Computed values

Compound, Space group, Case, Method, Remark, Result
CdHg2SSe2, Cmc21, -, Stillinger-Weber (force field), -, volume 27 Å³ per atom
RuNi4Al5, P4/mmm, -, HSE12, -, calculated band gap 0.0 eV
LaAuGa6, No. 123, under 5 GPa pressure, DFT (r2SCAN), without LO-TO splitting, top optical phonon 273 cm⁻¹
Ge2Sn2TeSSe2, Cm, -, DFT (r2SCAN), doubtful: the gap is so narrow that the bands may be inverted, mean electron mass 0.21 electron masses